compound, space group, theory, wavenumber of the lowest-lying optical phonon at the Brillouin zone centre (negative if imaginary) [1/cm]
lanthanum iron oxide (LaFeO₃), "Pm3̄m, No. 221", DFT (PBEsol), 110.9